When strontium metaniobate [C2/m, no. 12] is calculated with r2SCAN, the max. polar LO freq. is 893 1/cm.
We ran r2SCAN on RbLiS [P4/nmm, no. 129] and found that its max. polar LO freq. is 424 1/cm.
When LiSrCoF6 [P21/c] is calculated with r²SCAN+U and HSE06, the max. polar LO freq. is 612 1/cm.
When Cu2CoB2O6 [P21/c, no. 14] is calculated with r²SCAN+U and HSE06, the max. polar LO freq. is 1564 1/cm.
When strontium zinc tungstate [I4/m, no. 87] is calculated with r2SCAN, the max. polar LO freq. is 751 1/cm.
We ran r²SCAN and r²SCAN+rVV10 on 1T-hafnium(IV) sulfide and found that its max. polar LO freq. is 329 1/cm.
We ran r2SCAN on beta-BaCu4S3 (remark: has imaginary modes) and found that its max. polar LO freq. is 321 1/cm.
We ran r²SCAN and r²SCAN+rVV10 on BaAgBiSe3 [P21/m, no. 11] and found that its max. polar LO freq. is 181 1/cm.